Calculated properties

| Crystal | Space group | System | Method | Remark | Result | measured |
|---|---|---|---|---|---|---|
| NbCu2 | Immm | - | AM05 | - | density of states N(E) averaged over approximately EF ± 0.2 eV 0.447 states/eV per atom; mean magnitude of the group velocity on the Fermi surface 4.358 10⁵ m/s | - |
| tetragonal HfO2 | - | - | B1WC | - | calculated min. direct gap 6.228 eV | HfO2 (phase not stated): smallest direct gap = 5.9 eV |
| BGa3P3Sb | P3m1 | - | PET-MAD-S 1.6 (machine-learned potential) | without LO-TO splitting | ω_max(Γ) 700 cm-1 | - |
| WRu3Si4 | R3 | - | PBEsol | - | enthalpy of formation -0.55 eV per atom | - |
| TiCu2 | P4/nmm | - | HSE06 | - | density of states N(E) averaged over approximately EF ± 0.2 eV 0.439 states/eV per atom | - |
| GaPSe4 | P-42c | - | HSE06+D3 | - | calculated min. direct gap 2.827 eV | - |
| Zr4Ta4AgAu3 | I4mm | - | LDA | doubtful: it includes the strain energy of another functional's geometry | enthalpy of formation -0.28 eV per atom | - |
| Tl2PtBr5Cl | I4mm | - | WC | - | enthalpy of formation -0.93 eV per atom | - |
| CsYIn2BrCl5 | P1 | - | HISS | - | aggregate compressional wave velocity VP 1.855 km/s; transverse sound velocity vt of the polycrystalline aggregate 0.920 km/s; θD from the mean sound velocity 91.74 K | - |
| TiAgAl2 | P4/mmm | - | PET-OMAD-S (machine-learned potential) | without LO-TO splitting | ω_max(Γ) 287 cm-1 | - |
| Al2At3 | I41/amd | - | PBEsol | doubtful: the k-mesh, or the interpolation on it, may be too coarse | density of states N(E) averaged over approximately EF ± 0.2 eV 0.389 states/eV per atom | - |
| SiP | C2/m | - | r2SCAN+rVV10 | - | lowest zone-centre optic mode frequency (negative when imaginary) 97.47 cm-1 | - |
| PdIn2 | R-3m | lattice fixed to that of AgIn2 | PBEsol | without LO-TO splitting | ω_max(Γ) 130 cm-1 | - |
| CaC2N2Se2 | C2/c | +2.4% [010] uniaxial strain | PBEsol | - | lowest zone-centre optic mode frequency (negative when imaginary) 36.10 cm-1 | - |
| Bi2Ge2O7 | C2/m | at 12 GPa | GW (G0W0 from r2SCAN) | - | calculated bandgap 3.58 eV | - |
| RhCu2Al | P4/mmm | - | r²SCAN | - | theoretical density 8.518 g/cm³; ⟨dNN⟩ 2.527 Å; a 3.574 Å; length of lattice vector c 3.921 Å; average distance from the Rh site to its 12 nearest neighbors 2.611 Å | - |